DFT results

formula & space group & case & theory & remark & result \\
\hline
Mg2Zn3Se4Te & R3m & - & SevenNet-l3i5 (machine-learned potential) & - & elastic constant C44 14.81 GPa; Poisson's ratio (Hill average) 0.331; longitudinal speed of sound in a polycrystal 4.014 km/s; transverse speed of sound in a polycrystal 2.016 km/s; elastic Debye temperature 226.6 K \\
Mg3Se2Te & Cc & P substituting for Se (site 1 of 2), 1 in 16 & SOGGA11-X & doubtful & theoretical widest gap near the Fermi level 2.755 eV \\
Ni$_{3}$B(100) surface & Cmcm & 5.4 Å thick & r²SCAN & - & density of states within about 0.2 eV of the Fermi level 0.888 states/eV per atom \\
Zr$_{2}$VTe$_{6}$ & C2/m & atomically thin sheet, 1 monolayer & LDA & - & density of states within about 0.2 eV of the Fermi level 0.661 states/eV per atom; spin polarisation near the Fermi level 72.23 %; largest spin moment on one atom 1.649 μB \\
K$_{2}$PdF$_{6}$ & P-3m1 & neutral F vacancy defect, 27-atom supercell & AM05 & - & net spin moment of the cell 1 μB; largest spin moment on one atom 0.611 μB \\
HfCoAl$_{5}$ & P4/mmm & - & r²SCAN & - & density of states within about 0.4 eV of the Fermi level 0.312 states/eV per atom \\
Mg$_{3}$Ru$_{2}$PtSn$_{3}$(10-10) surface & P-62m & 12.9 Å thick & HSE06 & doubtful & density of states within about 0.2 eV of the Fermi level 0.372 states/eV per atom \\
Ga5AlP2As4 & Pmm2 & neutral As-on-Ga antisite (site 4 of 5), 24-atom cell, from the pure elements & LDA & doubtful: it includes the strain energy of another functional's geometry & formation energy 2.14 eV \\
V$_{5}$Al & C2/m & - & r²SCAN & - & density of states within about 0.4 eV of the Fermi level 0.992 states/eV per atom \\
VNbO$_{4}$ & P2/c & F atom occupying an O lattice site (next to 2 Nb and 1 V), sublattice concentration 1/16 & r²SCAN & - & substitution energy -0.37 eV \\
ScNiSn(110) surface & F-43m & 8.6 Å thick & vdW-DF-cx & doubtful: it includes the strain energy of another functional's geometry & surface energy 1.52 J/m2 \\
Ru$_{9}$Ir$_{7}$ & P3m1 & Ag atom occupying a Ru lattice site (site 1 of 9), doped with 3.7% silver & r²SCAN & - & lattice constant a 2.718 Å; lattice constant c 34.70 Å; mean distance from the doped site to its 12 nearest neighbours 2.717 Å; change in volume per atom 0.448 % \\
Nb$_{3}$WMo$_{2}$(100) surface & Cmmm & 9.0 Å thick & r²SCAN & - & density of states within about 0.2 eV of the Fermi level 0.833 states/eV per atom \\
ZrSnTe$_{4}$ & P2/m & atomically thin sheet, 1 monolayer & r²SCAN+D3(BJ)-ATM & - & work function 5.43 eV \\
NbNi5 & F-43m & neutral Ni-on-Nb antisite, 24-atom cell, Nb-rich & MACE-MPA-0 (machine-learned potential) & - & formation energy 2.94 eV \\
Zn3InAlSe6 & R3 & neutral Zn vacancy, 33-atom cell, from the pure elements & r²SCAN+D3(BJ) & - & formation energy 2.60 eV \\
AuCu$_{4}$In & F-43m & Cd atom occupying an In lattice site, sublattice concentration 1/4 & PET-OMAD-S (machine-learned potential) & - & substitution energy 0.09 eV \\
V$_{3}$Cr & P4/mmm & - & PBEsol & without LO-TO splitting & highest zone-center phonon frequency 302 cm-1 \\
MgLa$_{2}$N$_{2}$(100) surface & I4/mmm & 9.3 Å thick & MS0 & - & density of states within about 0.2 eV of the Fermi level 0.476 states/eV per atom \\
Sn$_{2}$Ge$_{5}$ & Cm & - & r²SCAN & - & lattice constant a 7.286 Å; lattice constant b 4.206 Å; lattice constant c 24.16 Å \\
Cu$_{2}$ZnSiS$_{3}$Se(010) surface & Cm & 3.7 Å thick & HSE06 & - & theoretical band gap 3.15 eV \\
RbNaIrF$_{6}$ & P312 & neutral Li at an interstitial site, supercell size: 27 atoms, reference: pure elements & PET-OMat-S (machine-learned potential) & - & formation energy -3.26 eV \\
ordered InP$_{0.5}$Sb$_{0.5}$(100) surface & C2 & 10.9 Å thick & r²SCAN & - & ionization energy 4.99 eV \\
Ca2RhPd & Fm-3m & neutral H interstitial, 32-atom cell & PBEsol & - & density of states within about 0.4 eV of the Fermi level 0.392 states/eV per atom \\